First-principles data

HISS + one-dimensional multiphonon theory with HSE06 coupling gives interstitial Ni in monoclinic HfO2 (P21/c) (net spin 1 μB at charge +1 and 0 μB at charge 0) (remark: a lower electronic state was found; one vibration describes it poorly; other routes probably dominate; such values missed their lab check badly, and real capture can be far faster) a direct multiphonon-emission cross section for conduction-band electron capture at 300 K, q = +1 of 3.3e-19 cm².
HISS + one-dimensional multiphonon theory with HSE06 coupling predicts that the P$_{\mathrm{Si}}$-P$_{\mathrm{Si}}$ complex in β-silicon nitride (net spin moment: 0 μB for charge 0, 1 μB for charge -1) (remark: it has rearranged away from the named sites; one charge is never the lowest (negative U); from an extrapolated curve; such values missed their lab check badly, and real capture can be far faster) has a direct multiphonon-emission cross section for conduction-band electron capture at 300 K, q = 0 of 2.9e-16 cm².
DD-r2SCAN + one-dimensional multiphonon theory with HSE06 coupling gives Hf on Ge's site in α-quartz GeO2 (P3121) (net spin 1 μB at charge +1 and 0 μB at charge 0) (remark: the carrier changes its orbital on the way; from an extrapolated curve; near or past the s-wave limit, so it only shows fast capture; such values missed their lab check badly, and real capture can be far faster) a direct NMP hole capture cross section, 300 K, charge state 0 of 1.2e-14 cm².
HSE06 + one-dimensional multiphonon theory gives the O$_{\mathrm{i}}$-In$_{\mathrm{Si}}$ complex in Si (silicon) (net spin moment: 1 μB for charge 0, 0 μB for charge -1) (remark: the pair isn't bound at some charges; one vibration describes it poorly; from an extrapolated curve; near or past the s-wave limit, so it only shows fast capture; such values missed their lab check badly, and real capture can be far faster) a direct NMP hole capture cross section, 300 K, charge state -1 of 2.2e-13 cm², a direct NMP hole capture cross section, 150 K, charge state -1 of 3.7e-13 cm², a direct NMP hole capture cross section, 450 K, charge state -1 of 1.5e-13 cm², a direct multiphonon hole capture coefficient at 300 K for the defect in charge state -1 of 3.4e-06 cm³/s and an apparent activation energy E$_σ$ for hole capture at charge -1, from the cross-section near 300 K of -0.02 eV.
HSE06 + one-dimensional multiphonon theory gives C$_{\mathrm{N}}$ in sinoite (disilicon dinitride oxide) (net spin moment: 1 μB for charge 0, 0 μB for charge -1) (remark: other routes probably dominate; such values missed their lab check badly, and real capture can be far faster) a direct NMP hole capture cross section, 300 K, charge state -1 of 4.9e-18 cm², a direct NMP hole capture cross section, 150 K, charge state -1 of 5.9e-18 cm², a direct NMP hole capture cross section, 450 K, charge state -1 of 8.2e-18 cm², a direct multiphonon hole capture coefficient at 300 K for the defect in charge state -1 of 3.8e-11 cm³/s and an apparent activation energy E$_σ$ for hole capture at charge -1, from the cross-section near 300 K of 0.02 eV.
DD-r2SCAN + one-dimensional multiphonon theory with HSE06 coupling gives Fe on Mg's site in MgO (Fm-3m) (net spin 4 μB at charge 0 and 3 μB at charge -1) (remark: other routes probably dominate; such values missed their lab check badly, and real capture can be far faster) a direct multiphonon-emission cross section for conduction-band electron capture at 300 K, q = 0 of 1.8e-19 cm².
DD-r2SCAN + one-dimensional multiphonon theory with HSE06 coupling predicts that C on O's site next to P on Si's site in alpha-quartz SiO2 (P3221) (net spin 1 μB at charge 0 and 0 μB at charge -1) (remark: depends on where the coupling is taken; such values missed their lab check badly, and real capture can be far faster) has a direct multiphonon-emission cross section for conduction-band electron capture at 300 K, q = 0 of 4.1e-23 cm².
HSE06 + one-dimensional multiphonon theory predicts that titanium-site vanadium in anatase titania (net spin moment: 1 μB for charge 0, 2 μB for charge -1) (remark: such values missed their lab check badly, and real capture can be far faster) has a direct multiphonon-emission cross section for conduction-band electron capture at 300 K, q = 0 of 2.1e-14 cm², a direct multiphonon-emission cross section for conduction-band electron capture at 150 K, q = 0 of 3.1e-14 cm², a direct multiphonon-emission cross section for conduction-band electron capture at 450 K, q = 0 of 1.7e-14 cm², a nonradiative electron capture coefficient at 300 K, direct multiphonon emission, for a center initially in charge state 0 of 2.7e-07 cm³/s and an E$_a$ of the electron capture cross section around 300 K, defect initially in charge state 0 of -0.01 eV.
r2SCAN + one-dimensional multiphonon theory with HSE06 coupling predicts that Cl$_{\mathrm{P}}$ in GaP (gallium(III) phosphide) (net spin moment: 1 μB for charge +1, 0 μB for charge 0) (remark: one charge is never the lowest (negative U); one vibration describes it poorly; from an extrapolated curve; such values missed their lab check badly, and real capture can be far faster) has a direct NMP hole capture cross section, 300 K, charge state 0 of 7.4e-15 cm².
HISS + one-dimensional multiphonon theory with HSE06 coupling gives Cl$_{\mathrm{O}}$ in cuprite (dicopper oxide) (net spin moment: 0 μB for charge +1, 1 μB for charge 0) (remark: it has rearranged away from the named sites; one charge is never the lowest (negative U); one vibration describes it poorly; such values missed their lab check badly, and real capture can be far faster) a direct NMP hole capture cross section, 300 K, charge state 0 of 1.5e-24 cm².
HISS + one-dimensional multiphonon theory with HSE06 coupling predicts that Cu on Hf's site in HfSiO4 (I41/amd) (net spin 4 μB at charge +1 and 3 μB at charge 0) (remark: the same atoms are lower as another defect; the spin is unsure; a lower electronic state was found; a real capture probably passes through an excited state; near or past the s-wave limit, so it only shows fast capture; such values missed their lab check badly, and real capture can be far faster) has a direct NMP hole capture cross section, 300 K, charge state 0 of 8.1e-15 cm².
HISS + one-dimensional multiphonon theory with HSE06 coupling predicts that Cd on Zr's site in monoclinic ZrO2 (P21/c) (net spin 2 μB at charge +2 and 1 μB at charge +1) (remark: the same atoms are lower as another defect; the carrier changes its orbital on the way; the host also self-traps holes; from an extrapolated curve; such values missed their lab check badly, and real capture can be far faster) has a direct NMP hole capture cross section, 300 K, charge state +1 of 1.3e-17 cm².
DD-r2SCAN + one-dimensional multiphonon theory with HSE06 coupling gives F$_{\mathrm{O}}$ in ordered Hf$_{0.5}$Zr$_{0.5}$O$_2$ (Pc) (at an O site coordinated by 1 Hf and 2 Zr (mean distance 2.11 Å), magnetic moment 0 μB in charge state +1 and 1 μB in charge state 0, metastable configuration in charge state +1) (remark: the carrier changes its orbital on the way; from an extrapolated curve; near or past the s-wave limit, so it only shows fast capture; such values missed their lab check badly, and real capture can be far faster) a direct multiphonon-emission cross section for conduction-band electron capture at 300 K, q = +1 of 2.5e-13 cm².
DD-r2SCAN + one-dimensional multiphonon theory with HSE06 coupling gives the V$_{\mathrm{Ga}}$-Cd$_{\mathrm{Ga}}$ complex in GaN (gallium(III) nitride) (net spin moment: 3 μB for charge -1, 2 μB for charge -2) (remark: the spin is unsure; the pair isn't bound at some charges; from an extrapolated curve; such values missed their lab check badly, and real capture can be far faster) a direct multiphonon-emission cross section for conduction-band electron capture at 300 K, q = -1 of 1.6e-24 cm².
HSE06 + one-dimensional multiphonon theory predicts that Ru on In's site in zinc-blende InP (F-43m) (net spin 0 μB at charge +1 and 1 μB at charge 0) (remark: from an extrapolated curve; other routes probably dominate; such values missed their lab check badly, and real capture can be far faster) has a direct multiphonon-emission cross section for conduction-band electron capture at 300 K, q = +1 of 5.8e-18 cm², a direct multiphonon-emission cross section for conduction-band electron capture at 150 K, q = +1 of 1.1e-18 cm², a direct multiphonon-emission cross section for conduction-band electron capture at 450 K, q = +1 of 1.3e-17 cm², a nonradiative electron capture coefficient at 300 K, direct multiphonon emission, for a center initially in charge state +1 of 2.4e-10 cm³/s and an E$_a$ of the electron capture cross section around 300 K, defect initially in charge state +1 of 0.06 eV.
HISS + one-dimensional multiphonon theory with HSE06 coupling gives Fe on La's site in hexagonal La2O3 (P-3m1) (net spin 4 μB at charge -1 and 3 μB at charge -2) (remark: it has rearranged away from the named sites; a lower electronic state was found; the carrier changes its orbital on the way; a real capture probably passes through an excited state; one vibration describes it poorly; from an extrapolated curve; such values missed their lab check badly, and real capture can be far faster) a direct multiphonon-emission cross section for conduction-band electron capture at 300 K, q = -1 of 7e-19 cm².
r2SCAN + one-dimensional multiphonon theory with HSE06 coupling gives Pb$_{\mathrm{Cd}}$ in CdTe (cadmium telluride) (net spin moment: 1 μB for charge +1, 0 μB for charge 0) (remark: other routes probably dominate; such values missed their lab check badly, and real capture can be far faster) a direct multiphonon-emission cross section for conduction-band electron capture at 300 K, q = +1 of 2.4e-21 cm².
HSE06 + one-dimensional multiphonon theory gives Al$_{\mathrm{C}}$ in 4H-silicon carbide (h configuration on the C sublattice, M(q = +1) = 2 μ_B, M(q = 0) = 1 μ_B) (remark: the same atoms are lower as another defect; the spin is unsure; from an extrapolated curve; other routes probably dominate; such values missed their lab check badly, and real capture can be far faster) a direct multiphonon-emission cross section for conduction-band electron capture at 300 K, q = +1 of 1.8e-23 cm², a direct multiphonon-emission cross section for conduction-band electron capture at 150 K, q = +1 of 1.6e-23 cm², a direct multiphonon-emission cross section for conduction-band electron capture at 450 K, q = +1 of 4.7e-23 cm², a nonradiative electron capture coefficient at 300 K, direct multiphonon emission, for a center initially in charge state +1 of 3.6e-16 cm³/s, an E$_a$ of the electron capture cross section around 300 K, defect initially in charge state +1 of 0.04 eV and a direct NMP hole capture cross section, 300 K, charge state 0 of 1.1e-18 cm².
DD-r2SCAN + one-dimensional multiphonon theory with HSE06 coupling predicts that the V$_{\mathrm{Zn}}$-Mg$_{\mathrm{Zn}}$ complex in InGaZnO$_4$ (IGZO) (P2/m) (cation-ordered cell, M = 1 μB at charge +1, M = 0 μB at charge 0) (remark: one charge is never the lowest (negative U); other routes probably dominate; such values missed their lab check badly, and real capture can be far faster) has a direct multiphonon-emission cross section for conduction-band electron capture at 300 K, q = +1 of 9.5e-16 cm².
HISS + one-dimensional multiphonon theory with HSE06 coupling gives Li$_{\mathrm{Be}}$ in alpha-beryllia (net spin moment: 1 μB for charge 0, 0 μB for charge -1) (remark: from an extrapolated curve; near or past the s-wave limit, so it only shows fast capture; such values missed their lab check badly, and real capture can be far faster) a direct NMP hole capture cross section, 300 K, charge state -1 of 2.5e-12 cm².
HSE06 + one-dimensional multiphonon theory gives Li$_{\mathrm{Al}}$ in alpha-aluminium oxide (net spin moment: 1 μB for charge +1, 0 μB for charge 0) (remark: from an extrapolated curve; such values missed their lab check badly, and real capture can be far faster) a direct NMP hole capture cross section, 300 K, charge state 0 of 1.1e-15 cm², a direct NMP hole capture cross section, 150 K, charge state 0 of 1.5e-15 cm², a direct NMP hole capture cross section, 450 K, charge state 0 of 9e-16 cm², a direct multiphonon hole capture coefficient at 300 K for the defect in charge state 0 of 8.5e-09 cm³/s and an apparent activation energy E$_σ$ for hole capture at charge 0, from the cross-section near 300 K of -0.01 eV.
r2SCAN + one-dimensional multiphonon theory with HSE06 coupling gives Ag$_{\mathrm{Ti}}$ in tetragonal strontium titanium oxide (I4/mcm) (net spin moment: 1 μB for charge 0, 2 μB for charge -1) (remark: one charge is never the lowest (negative U); depends on the cell's size; may include a distortion of the host itself; depends on where the coupling is taken; such values missed their lab check badly, and real capture can be far faster) a direct multiphonon-emission cross section for conduction-band electron capture at 300 K, q = 0 of 4.5e-18 cm².
HISS + one-dimensional multiphonon theory with HSE06 coupling predicts that the H$_{\mathrm{i}}$-As$_{\mathrm{Ga}}$ complex in GaAs (gallium(III) arsenide) (net spin moment: 1 μB for charge 0, 0 μB for charge -1) (remark: one charge is never the lowest (negative U); such values missed their lab check badly, and real capture can be far faster) has a direct multiphonon-emission cross section for conduction-band electron capture at 300 K, q = 0 of 1.1e-16 cm².
DD-r2SCAN + one-dimensional multiphonon theory with HSE06 coupling gives Ag$_{\mathrm{Al}}$ in AlN (aluminum nitride) (net spin moment: 2 μB for charge 0, 1 μB for charge -1) (remark: from an extrapolated curve; other routes probably dominate; such values missed their lab check badly, and real capture can be far faster) a direct NMP hole capture cross section, 300 K, charge state -1 of 1.6e-24 cm².